DFT results

## Ru (0001), bare, reaction RuCp2 → C10H9Ru* + H* (by C-H scission; RuCp2 = bis(cyclopentadienyl)ruthenium) at a full inhibitor layer of ethanol (bound by EtOH → C2H5O* + ½ H2; 5.7 per nm²), less one molecule per cell,, lateral cell area 1.57 nm², under 10 Pa of gas
transition-state theory on optB88-vdW//r2SCAN+rVV10 results
remark: not checked against measurements; from a constrained structure, not a true saddle; the inhibitors move aside, over an unknown barrier; the top may be a constrained point on the way into the layer; with estimated vibrations
activation energy of the reaction from the adsorbed state, from the local Arrhenius slope at 250 °C: 0.43 eV
log10 of the first-order rate constant for reaction of the adsorbed species, in s⁻¹, at 250 °C: 7.9
log10 of the backward rate constant (s⁻¹) at 250 °C: 12.7
log10 of the reaction probability per surface collision at 250 °C: -2.8

## amorphous HfO2 with 6.7 OH per 100 Å² of surface, reaction O-H* + Hf(MeCp)2Me(OMe) → O-Hf(MeCp)2(OMe)* + CH4 (Hf(MeCp)2Me(OMe) = methoxo(methyl)bis(methylcyclopentadienyl)hafnium) at a full inhibitor layer of butylphosphonic acid (bound by BuPO3H2 + OH* → PC4H10O3* + H2O; 3.3 per nm²), less one molecule per cell,, lateral cell area 1.19 nm², under 10 Pa of gas
transition-state theory on HSE06-D3(BJ)//r2SCAN+rVV10 results
remark: not checked against measurements; a product has no bond to the surface, and might desorb; a surface atom is drawn up, over an unknown barrier; an unconfirmed saddle; one patch of a glass that a learned potential made; with estimated vibrations
log10 of the backward rate constant (s⁻¹) at 250 °C: 1.2

## gas-phase dissociation InMe2(acac)⁻ → InMe(acac) + CH3⁻, acac: acetylacetonato
ωB97M-V//ωB97X-D3(BJ) results
remark: not checked against measurements
E_diss at 0 K: 2.98 eV

## parallel bilayer of HfSe2 midway between AbC AbC and AbC BcA stacking, atomic planes listed from the bottom, A/B/C for anions and a/b/c for cations
optB86b-vdW results
remark: not checked against measurements; sensitive to the choice of valence shells
E_rel (reference: AbC AbC stacking): 30.75 meV per unit cell
vertical separation between the closest atomic planes of neighboring layers: 3.204 Å

## fragmentation of gaseous MoF(OH) into MoF and OH⁻ upon electron capture
ωB97M-V//ωB97X-D3(BJ) results
remark: not checked against measurements
minimum energy thermochemically required for the reaction at 0 K: 2.46 eV

## wurtzite Al0.67Sc0.33N with 8.33% Y on the cation sublattice, film orientation (0001), -3% biaxial strain, Al28Sc16Y4N48 simulation cell, one quasi-random structure
DFT (PBEsol) results
remark: not checked against measurements
unit-cell parameter a: 3.233 Å
c-axis length: 5.190 Å

## gas-phase dissociative ionization e⁻ + HMe-amd → CH3NHC(CH3)NCH2⁺ + H + 2 e⁻, parent molecule: N,N'-dimethylacetamidine
PBE0-D3(BJ)//ωB97X-D3(BJ) results
minimum energy thermochemically required for the reaction at 0 K: 9.22 eV

## polar Pca2₁ Hf0.5Zr0.5O2 containing Al on 6.25% of cation sites together with compensating O-site vacancies on 1.56% of O sites, zero external stress, one Hf15Zr15Al2O63 SQS supercell, one domain, index 1 for the long axis and 3 for the polar axis, pointing along P relative to fluorite
r2SCAN meta-GGA results
remark: not checked against measurements
second-order elastic constant C11: 308 GPa
second-order elastic constant C22: 389 GPa
second-order elastic constant C33: 397 GPa
second-order elastic constant C23: 132 GPa
second-order elastic constant C13: 92 GPa
second-order elastic constant C12: 121 GPa

## gaseous Zr(MeCp)(OMe)⁻, doublet, anion of: methoxo(methylcyclopentadienyl)zirconium
r2SCAN-D4//ωB97X-D3(BJ) results
remark: a ground state's spin is unsure
electronic energy difference E(quartet) − E(doublet): 0.00 eV

## gas-phase dissociative ionization e⁻ + CH2NHMe → MeN=CH2 + H⁺ + 2 e⁻, parent molecule: methylaminomethyl radical
ωB97M-V//ωB97X-D3(BJ) results
remark: not checked against measurements
minimum energy thermochemically required for the reaction at 0 K: 14.96 eV

## barium disilicide (space group P6/mmm), relaxed using the r2SCAN functional
r2SCAN meta-GGA results
remark: the lattice has imaginary phonons at 295 K in one or more functionals
Sharvin conductance per unit area through the (0001) plane: 0.324 ×10¹⁵ S/m²
Sharvin conductance per unit area through the (10-10) plane: 0.719 ×10¹⁵ S/m²
Sharvin conductance per unit area through the (11-20) plane: 0.722 ×10¹⁵ S/m²
Sharvin conductance per unit area through the (10-11) plane: 0.622 ×10¹⁵ S/m²

## the gas-phase dissociative ionization e⁻ + Si(O)Me → SiO + CH3⁺ + 2 e⁻
CCSD(T)//ωB97X-D3(BJ) results
remark: not checked against measurements
minimum energy thermochemically required for the reaction at 0 K: 10.68 eV